Simulation summary

RPA@r2SCAN gives ScSi2 (space group C2/m) (remark: doubtful: it includes the strain energy of another functional's geometry) a formation energy from the elements of -0.2 eV atom⁻¹.
HSE06 gives CaNi2AlSi (calcium nickel aluminum silicide) (space group No. 119) (remark: doubtful: it includes the strain energy of another functional's geometry) a formation energy from the elements of -0.4 eV atom⁻¹.
PBEsol gives La3YAu4Ge4 (lanthanum yttrium gold germanide) (space group No. 12) a formation energy from the elements of -0.9 eV atom⁻¹.
SevenNet-0 (machine-learned potential) predicts that NaCuZrO3 (sodium copper zirconium oxide) (space group No. 63) has a formation energy from the elements of -2.1 eV atom⁻¹.
PBEsol gives Mo4N3 (space group I4/mmm) a formation energy from the elements of -0.4 eV atom⁻¹.
LDA predicts that Ni2SnSb (nickel tin antimonide) (space group No. 38) (remark: doubtful: it includes the strain energy of another functional's geometry) has a formation energy from the elements of -0.1 eV atom⁻¹.
BEEF-vdW predicts that ZrVNi2Ge4 (space group P4mm) has a formation energy from the elements of -0.3 eV atom⁻¹.
LAK predicts that YSc2In2N5 (yttrium scandium indium nitride) (space group No. 160) has a formation energy from the elements of -1.2 eV atom⁻¹.